{"compound": "surface step RuH2(PF3)4* + H* → RuH(PF3)4* + H2* on the (0001) face of ruthenium", "method": "rev-vdW-DF2", "remark": "this method puts whole depositions too far uphill; an adsorbed state has a lower form, perhaps behind a barrier; a bond is so stretched that an adsorbate may be little more than its pieces", "reaction energy (each species adsorbed separately) [eV]": -1.26}
{"compound": "*Ru(OH) → *RuO + *H on RuAl(100) (Al-terminated)", "method": "r2SCAN+rVV10//rev-vdW-DF2", "remark": "the same calculation in rev-vdW-DF2 missed its lab check", "activation barrier from the adsorbed reactant [eV]": 0.95}
{"compound": "[In(OH)2(H2O)4]⁺ dissolved in water", "system": "singlet octahedral complex", "method": "ωB97M-V/SMD//B3LYP-D4 with no outer waters", "Wiberg bond order from In to hydroxide": 0.59, "Wiberg bond order from In to water": 0.25}
{"compound": "gas-phase reaction MoOCl4 + SiH(OSiH3)3 → MoO(Si(OSiH3)3)Cl3 + HCl", "system": "second reactant: a molecular model of a hydride; surface modeled: silica", "method": "ωB97X-D3(BJ)", "remark": "a species has a lower, rearranged form", "Mo-Si distance (new bond in the first product) [Å]": 2.59, "Mo-Si Mayer bond order (new bond in the first product)": 0.77, "Hirshfeld charge on the Mo in the first product [e]": 0.69}
{"compound": "SiO2 (amorphous, Si:OH = 6:1, model formula Si36O75H6)", "system": "one Kr atom, bottleneck of one cell, ring = 7 Si + 7 O, d(bottleneck center–nearest atom) = 2.16 Å in the unperturbed host, guest–host d_min = 2.75 Å for Kr···O", "method": "rev-vdW-DF2 on r2SCAN+rVV10 geometries", "remark": "not checked against measurements; the glass is a bond-switching model", "barrier to permeation (highest point of the easiest path through the glass, relative to the free gas) [eV]": 1.40, "barrier to diffusion (highest point of the easiest path through the glass, relative to the lowest site) [eV]": 1.73}
{"compound": "quartz (SiO2)", "space_group": "No. 154", "system": "As(Si)-H(i) associate, net magnetization 1 μB (q = -1), 0 μB (q = -2), metastable geometry for q = -2", "method": "DFT (r2SCAN)", "remark": "it has rearranged away from the named sites; one charge is never the lowest (negative U); the pair isn't bound at some charges; one charge would lose its carrier to a band", "mass-weighted displacement ΔQ between the charge states (-1/-2) [amu^½ Å]": 7.29, "largest displacement of an atom between the charge states (-1/-2) [Å]": 0.61}
{"compound": "W(110) (clean) vs. a-SiO2 (4.1 OH nm⁻²)", "system": "initial uptake of tetrakis(dimethylamido)zirconium after the inhibitor acetylacetone (enol) (100 Pa; a full layer wherever it stays), at 10 Pa precursor", "method": "transition-state theory on r2SCAN+rVV10 (no better than guessing on published processes)", "remark": "this method missed its lab check on sticking probabilities; first steps on ideal surfaces, not a film's selectivity; one patch of a glass that a learned potential made; the slab has a lower form; this approach missed its lab check on selectivity; uptake on SiO2 may be too high; uptake on W(110) may be too high", "log10 of the uptake rate on W(110) over that on SiO2 (150 °C)": -24.8, "log10 of the uptake rate on W(110) over that on SiO2 (250 °C)": -22.2, "log10 of the uptake rate on W(110) over that on SiO2 (350 °C)": -20.4}
{"compound": "gas-phase Si2H6 oxidative addition at (TMM)Ru(CO)2 forming (TMM)Ru(SiH3)2(CO)2", "system": "tmm: trimethylenemethane", "method": "ωB97M-V//ωB97X-D3(BJ)", "Eckart tunneling factor at the highest transition state (100 °C)": 1, "Eckart tunneling factor at the highest transition state (200 °C)": 1, "Eckart tunneling factor at the highest transition state (300 °C)": 1, "Eckart tunneling factor at the highest transition state (400 °C)": 1}
{"compound": "β-Si3N4", "space_group": "P63/m", "system": "As on N's site, 6h N site, neutral, As relaxed off the site, averaged over directions", "method": "PBEsol (partly with r2SCAN force constants) + T-matrix and Boltzmann transport", "remark": "the same calculation in r2SCAN missed its lab check; may not be converged in the phonon mesh; this method makes the pure crystal's conductivity far too high", "lattice thermal conductivity at 300 K (1e17 defects/cm³) [W/(m K)]": 162, "lattice thermal conductivity at 300 K (1e18 defects/cm³) [W/(m K)]": 157, "lattice thermal conductivity at 300 K (1e19 defects/cm³) [W/(m K)]": 126, "lattice thermal conductivity at 300 K (1e20 defects/cm³) [W/(m K)]": 60.3}
{"compound": "gas-phase ion-pair formation e⁻ + BH2(iPr) → BH2⁻ + iPr⁺ + e⁻", "method": "PBE0-D3(BJ)//ωB97X-D3(BJ)", "remark": "not checked against measurements; a ground state's spin is unsure", "thermochemical threshold energy at 0 K [eV]": 11.00}
{"compound": "the reaction C2H4* → 2 CH2* on Si-terminated C54-TiSi2(111)", "method": "rev-vdW-DF2", "C-C distance in the transition state (breaking bond) [Å]": 2.27, "magnitude of the transition state's imaginary frequency (rigid slab) [cm-1]": 156, "net Bader charge on the adsorbate in the transition state [e]": -1.72, "zero-point correction to the forward barrier [eV]": -0.08}
{"compound": "InP (001) (clean, 2x4 mixed-dimer reconstruction)", "system": "neutral Ga atom on In's site, A = 2.77 nm² per surface cell", "method": "r2SCAN+rVV10", "Bader charge of the Ga atom (in the top atomic layer) [e]": 0.34, "Bader charge of the Ga atom (in the second atomic layer (a fourfold site next to one cation)) [e]": 0.75, "Bader charge of the Ga atom (in the second atomic layer (a fourfold site next to two cations)) [e]": 0.34, "Bader charge of the Ga atom (in the second atomic layer (a threefold site next to one cation)) [e]": 0.51, "Bader charge of the Ga atom (in the fourth atomic layer) [e]": 0.92, "Bader charge of the Ga atom (in the sixth atomic layer) [e]": 0.93}
{"compound": "amorphous indium-zinc oxide (1:3 In:Zn)", "system": "O atom (bonded to 2 In and 2 Zn; 2.77 Å from the defect) at an O vacancy holding two H (charge +2; as one H on metal and a hydroxyl; the missing O was bonded to 2 In and 2 Zn; nearest metals Zn at 1.8 Å, Zn at 2.3 Å, In at 2.5 Å, In at 2.6 Å and Zn at 2.8 Å)", "method": "DFT (r2SCAN)", "remark": "not checked against measurements; a learned potential made the glass; without the cell's charged background, about 0.2 eV higher per unit of positive charge; with the core hole its sign may differ", "initial-state O 1s binding-energy shift (relative to its element's mean in the defect-free film) [eV]": -0.28, "initial-state O 1s binding-energy shift (relative to the same atom without the defect) [eV]": 0.32}
{"compound": "the gas-phase ion-pair formation e⁻ + BBrI → BBr⁺ + I⁻ + e⁻", "method": "PBE0-D3(BJ)//ωB97X-D3(BJ)", "remark": "not checked against measurements", "thermochemical threshold energy at 0 K [eV]": 8.81}
{"compound": "amorphous indium gallium zinc oxide with an atomic ratio of In:Ga:Zn = 2:1:1", "system": "O atom (bonded to 3 In; 3.97 Å from the defect) at an O vacancy holding one H (charge -1; as H on metal; the missing O was bonded to 1 In, 1 Ga and 2 Zn; nearest metals In at 1.8 Å, Zn at 2.0 Å, Zn at 2.3 Å, Ga at 2.7 Å and Ga at 3.5 Å)", "method": "DFT (r2SCAN)", "remark": "such values missed their lab check; a learned potential made the glass; it may ionize in a larger cell; metals trap two of the electrons, and in HSE06 such forms are almost never as stable as charge +1", "quadrupole coupling C_Q of ¹⁷O [MHz]": 4.90, "field-gradient asymmetry η": 0.49}
{"compound": "monoclinic HfO2", "space_group": "P21/c", "system": "N on O's site, on the O site with 3 Hf neighbours at a mean 2.08 Å, net spin 1 μB at charge +6 and 0 μB at charge +5, in a metastable form at charge +5", "method": "HISS", "remark": "it has rearranged away from the named sites; an unsure charge correction; the host itself traps this carrier about as well; this method missed its lab check", "transition level above valence band (+6/+5) [eV]": 0.89, "transition level below conduction band (+6/+5) [eV]": 5.68}
{"compound": "InGaZnO4", "space_group": "No. 10", "system": "N(O) defect, Ga and Zn ordered in rows, charge 0, spin 1/2, on the O site with 2 Ga and 2 Zn at a mean 2.03 Å, about Cs symmetry, nucleus: Zn with 4 O at 1.95 to 1.99 Å, 2.5 Å from the atom with the most spin", "method": "r2SCAN on HSE06 geometries", "remark": "the isotropic part lacks core polarization", "isotropic ⁶⁷Zn hyperfine coupling a [MHz]": -19.2, "axial ⁶⁷Zn hyperfine coupling b (A∥ = a + 2b) [MHz]": 3.01}
{"compound": "gas-phase dissociation ZrCpMe → ZrMe + Cp", "method": "ωB97M-V//ωB97X-D3(BJ)", "remark": "not checked against measurements; a ground state's spin is unsure", "bond dissociation energy at 0 K [eV]": 4.49}
{"compound": "amorphous gallium-zinc oxide (2:1 Ga:Zn)", "system": "interstitial H (charge 0; as H on metal; nearest metals Zn at 1.7 Å, Zn at 2.8 Å, Ga at 3.2 Å, Ga at 3.3 Å and Ga at 3.4 Å)", "method": "DFT (r2SCAN)", "remark": "not checked against measurements; a learned potential made the glass; this form is never the stable one in HSE06", "standard deviation of the whole ESR pattern from In, Ga and H hyperfine splittings [mT]": 17.3, "standard deviation of the whole ESR pattern from In, Ga and H hyperfine splittings (without the nucleus that adds most) [mT]": 0.6, "participation ratio of the spin (as a share of a cell of about 170 atoms)": 0.026}
{"compound": "stepped Si(001)-2x1:H surface, SB steps, no rebonding at the edge", "system": "reaction Si3H8(g) + H* → Si2H5* + SiH4(g) (exchange with a surface group; the molecule's Si atom gives one of its own H atoms to the leaving group, and takes the surface's) at a surface Si atom at a step's edge, A = 4.73 nm² per surface cell", "method": "r2SCAN+rVV10", "remark": "not checked against measurements", "adsorption energy before reaction (negative if bound) [eV]": -0.36, "reaction energy (from the separated reactants to the separated products) [eV]": -0.20, "reaction energy (from the separated reactants to the adsorbed products, before desorption) [eV]": -0.37, "desorption energy of the gaseous product [eV]": 0.17}
{"compound": "the aqueous conversion of [Mn(C6H5N3)(H2O)5]²⁺ (octahedral, sextet, ligand bound by 1 ring N, protonated at ring N) to [Mn(C6H5N3)(H2O)4]²⁺ (trigonal bipyramidal, sextet, ligand bound by 1 ring N, protonated at ring N)", "system": "balanced by liquid water; ligand, in any protonation state: benzotriazole", "method": "LC-ωPBE-D3(BJ)/SMD//B3LYP-D4 with no outer waters", "remark": "not checked against measurements", "standard Gibbs energy change at 25 °C [kJ/mol]": 13.0}
{"compound": "YTe2", "space_group": "No. 129", "system": "cell and coordinates from the r²SCAN meta-GGA", "method": "r2SCAN with spin–orbit coupling + Boltzmann transport with a constant mean free path", "remark": "not checked against measurements; without dispersion, so weakly bound layers or chains may lie too far apart", "transverse orbital magnetoresistance Δρ/ρ (averaged over three axes, with field times mean free path at 100 T nm) [%]": 1.6, "transverse orbital magnetoresistance Δρ/ρ (averaged over three axes, with field times mean free path at 1000 T nm) [%]": 74, "longitudinal orbital magnetoresistance Δρ/ρ (averaged over three axes, with field times mean free path at 100 T nm) [%]": 0.10, "longitudinal orbital magnetoresistance Δρ/ρ (averaged over three axes, with field times mean free path at 1000 T nm) [%]": 1.8}
{"compound": "amorphous Ta2O5 with 4.7 OH/nm²", "system": "reaction O-[C3H9Si]* + MoO2Cl2 → O-MoOCl2(O[C3H9Si])* at a full inhibitor layer of (dimethylamino)trimethylsilane (bound by SiMe3(NMe2) + H* → SiC3H9* + C2H7N; 3.9 per nm²), A = 1.27 nm² per cell", "method": "rev-vdW-DF2//r2SCAN+rVV10", "remark": "not checked against measurements; one patch of a glass that a learned potential made; the slab has a lower form", "transition-state energy (relative to the separated reactants) [eV]": 2.08, "activation barrier (from the adsorbed state) [eV]": 2.43, "reaction energy (from the separated reactants to the adsorbed products) [eV]": 0.59}
{"compound": "O_i defect in amorphous In-Ga-Zn oxide, cation ratio In:Ga:Zn = 5:1:6", "method": "hybrid DFT (HSE06)", "remark": "a learned potential made the glass; not checked against measurements, and a related check on crystals missed", "standard deviation over sites of the transition level (0/-2) [eV]": 0.17, "standard deviation over sites of the transition level above valence band (0/-2) [eV]": 0.16}